{"formula": "cubic BaSrHgSi", "sg": "No. 216", "xc": "PET-OMAD-S (machine-learned potential)", "longitudinal sound speed in the polycrystalline material [km s⁻¹]": 3.162, "transverse elastic wave velocity in the polycrystal [km s⁻¹]": 1.833, "Debye temperature derived from elastic moduli [K]": 194.2}